DFT results

RPBE run on F at the Σ13 (510)[001] STGB in bcc Mo, one solute per 0.76 nm² of boundary area (remark: the same calculation in r2SCAN missed its lab check) finished: segregation energy from a substitutional site in bulk Mo (negative if bound) (most stable site) = -2.70 eV